First-principles data

Calculations on the recoil ejection of Zn from the surface of hydroxylated wurtzite ZnO(0001), with 5.6 bridging OH per nm² (Zn sitting 2.37 Å below the top atom, 4-fold coordinated to substrate O, kicked straight out along the normal, lateral cell area 1.08 nm², 0 K) with r²SCAN molecular dynamics (remark: not checked against measurements; may be off, as the trajectory didn't conserve energy well; it passes close to another atom; from the kinematics of one elastic head-on hit from behind, so not a sputtering threshold) yield a minimum He ion energy to give the threshold recoil of 55.1 eV, a minimum Ne ion energy to give the threshold recoil of 16.6 eV, a minimum Ar ion energy to give the threshold recoil of 12.7 eV, a minimum Kr ion energy to give the threshold recoil of 12.2 eV, a minimum Xe ion energy to give the threshold recoil of 13.5 eV and a minimum electron energy to give the threshold recoil of 280 keV.

With r²SCAN molecular dynamics, we obtain for the recoil ejection of Br from the surface of initially clean Al(110) surface with Br at a coverage of 4.4 × 10¹⁴ cm⁻² (T = 0 K, cell area A = 0.90 nm², outward recoil ⊥ surface, outermost Br bound to 1 surface Al) (remark: this method missed its lab check on differences between elements' cohesive energies; from the kinematics of one elastic head-on hit from behind, so not a sputtering threshold) a minimum He ion energy to give the threshold recoil of 20.7 eV, a minimum Ne ion energy to give the threshold recoil of 5.85 eV, a minimum Ar ion energy to give the threshold recoil of 4.24 eV, a minimum Kr ion energy to give the threshold recoil of 3.77 eV, a minimum Xe ion energy to give the threshold recoil of 4.01 eV and a minimum electron energy to give the threshold recoil of 123 keV.

With r²SCAN molecular dynamics, we obtain for the recoil ejection of N from the surface of initially clean Cu(110) surface with N at a coverage of 8.4 × 10¹⁴ cm⁻² (PKA: outermost N with 4 N–Cu bonds to the surface, direction: outward normal, cell: 0.72 nm², temperature: 0 K) (remark: this method missed its lab check on differences between elements' cohesive energies; from the kinematics of one elastic head-on hit from behind, so not a sputtering threshold) a minimum He ion energy to give the threshold recoil of 8.65 eV, a minimum Ne ion energy to give the threshold recoil of 6.18 eV, a minimum Ar ion energy to give the threshold recoil of 7.78 eV, a minimum Kr ion energy to give the threshold recoil of 12.2 eV, a minimum Xe ion energy to give the threshold recoil of 17.2 eV and a minimum electron energy to give the threshold recoil of 36.8 keV.

Calculations on the recoil ejection of Ru from the surface of clean RuAl(110) surface (kick along the outward normal to the Ru atom, which has 4 Ru-Ru and 6 Ru-Al bonds to the surface and is outermost, 1.00 nm² cell at 0 K) with r²SCAN molecular dynamics (remark: not checked against measurements; from the kinematics of one elastic head-on hit from behind, so not a sputtering threshold) yield a minimum He ion energy to give the threshold recoil of 52.9 eV, a minimum Ne ion energy to give the threshold recoil of 14.0 eV, a minimum Ar ion energy to give the threshold recoil of 9.54 eV, a minimum Kr ion energy to give the threshold recoil of 7.82 eV, a minimum Xe ion energy to give the threshold recoil of 7.88 eV and a minimum electron energy to give the threshold recoil of 280 keV.

With r²SCAN molecular dynamics, we obtain for the recoil ejection of O from the surface of monolayer of MoS2, then modified (S replaced by 2 O: 2.9 per nm²) (T = 0 K, cell area A = 1.40 nm², outward recoil ⊥ surface, outermost O bound to 1 surface Mo) (remark: not checked against measurements; from the kinematics of one elastic head-on hit from behind, so not a sputtering threshold) a minimum He ion energy to give the threshold recoil of 11.1 eV, a minimum Ne ion energy to give the threshold recoil of 7.23 eV, a minimum Ar ion energy to give the threshold recoil of 8.74 eV, a minimum Kr ion energy to give the threshold recoil of 13.3 eV, a minimum Xe ion energy to give the threshold recoil of 18.4 eV and a minimum electron energy to give the threshold recoil of 49.6 keV.

Calculations on the recoil ejection of Si from the surface of reconstructed clean β-Si₃N₄(0001) (Si sitting 0.66 Å below the top atom, 3-fold coordinated to substrate N, kicked straight out along the normal, lateral cell area 1.50 nm², 0 K) with r²SCAN molecular dynamics (remark: not checked against measurements; a weaker kick sends it skimming sideways, and might free it in the end; from the kinematics of one elastic head-on hit from behind, so not a sputtering threshold) yield a minimum He ion energy to give the threshold recoil of 39.7 eV, a minimum Ne ion energy to give the threshold recoil of 17.8 eV, a minimum Ar ion energy to give the threshold recoil of 17.9 eV, a minimum Kr ion energy to give the threshold recoil of 23.1 eV, a minimum Xe ion energy to give the threshold recoil of 29.9 eV and a minimum electron energy to give the threshold recoil of 188 keV.

With r²SCAN molecular dynamics, we obtain for the recoil ejection of C from the surface of 4H-SiC(0001), with one H on each top Si atom (kick 25° from the outward normal at a random open azimuth to the C atom, which has 4 C-Si bonds to the surface and lies 2.10 Å below the highest atom, 0.98 nm² cell at 0 K) (remark: not checked against measurements; it probably has to squeeze past another atom; from the kinematics of one elastic head-on hit from behind, so not a sputtering threshold) a minimum He ion energy to give the threshold recoil of 25.6 eV, a minimum Ne ion energy to give the threshold recoil of 20.5 eV, a minimum Ar ion energy to give the threshold recoil of 27.0 eV, a minimum Kr ion energy to give the threshold recoil of 43.7 eV, a minimum Xe ion energy to give the threshold recoil of 62.4 eV and a minimum electron energy to give the threshold recoil of 96.0 keV.

With r²SCAN molecular dynamics, we obtain for the recoil ejection of Br from the surface of initially bare amorphous InGaZnO₄, then with 1.7 HBr per nm² added (Br atom 0.52 Å below the topmost atom, with 1 Br-Ga bond to the surface, recoil along the outward surface normal, 1.16 nm² cell, 0 K) (remark: not checked against measurements; a learned potential made the glass; from the kinematics of one elastic head-on hit from behind, so not a sputtering threshold) a minimum He ion energy to give the threshold recoil of 26.8 eV, a minimum Ne ion energy to give the threshold recoil of 7.55 eV, a minimum Ar ion energy to give the threshold recoil of 5.47 eV, a minimum Kr ion energy to give the threshold recoil of 4.87 eV, a minimum Xe ion energy to give the threshold recoil of 5.17 eV and a minimum electron energy to give the threshold recoil of 154 keV.

Calculations on the recoil ejection of Si from the surface of bare C54-TiSi2(001) (kick along the outward normal to the Si atom, which has 4 Si-Ti and 3 Si-Si bonds to the surface and is outermost, 1.57 nm² cell at 0 K) with r²SCAN molecular dynamics (remark: not checked against measurements; from the kinematics of one elastic head-on hit from behind, so not a sputtering threshold) yield a minimum He ion energy to give the threshold recoil of 13.3 eV, a minimum Ne ion energy to give the threshold recoil of 5.95 eV, a minimum Ar ion energy to give the threshold recoil of 5.98 eV, a minimum Kr ion energy to give the threshold recoil of 7.70 eV, a minimum Xe ion energy to give the threshold recoil of 9.98 eV and a minimum electron energy to give the threshold recoil of 69.4 keV.

Calculations on the recoil ejection of P from the surface of clean InP(110) surface (recoil of an P lying 0.01 Å below the topmost atom (3 P-In bonds to the surface) at 50° to the outward normal, random open azimuth, 1.47 nm² supercell at 0 K) with r²SCAN molecular dynamics (remark: not checked against measurements; it probably has to squeeze past another atom; from the kinematics of one elastic head-on hit from behind, so not a sputtering threshold) yield a minimum He ion energy to give the threshold recoil of 16.7 eV, a minimum Ne ion energy to give the threshold recoil of 7.10 eV, a minimum Ar ion energy to give the threshold recoil of 6.90 eV, a minimum Kr ion energy to give the threshold recoil of 8.61 eV, a minimum Xe ion energy to give the threshold recoil of 11.0 eV and a minimum electron energy to give the threshold recoil of 88.2 keV.